We ran PBE0-D3(BJ) on the gas-phase reaction Rh(CO)3 → Rh(CO)2 + CO and found that its Rh-C bond length to the leaving ligand in the reactant is 1.935 Å, its total Wiberg-Mayer bond order to the dissociating ligand is 0.80, its relaxed force constant of the cleaved bond, before cleavage is 206 N/m, its total Bader charge of the departing ligand in the reactant complex is -0.13 e and its non-ZPE-corrected dissociation energy to fragments in their unrelaxed geometries is 159 kJ mol⁻¹.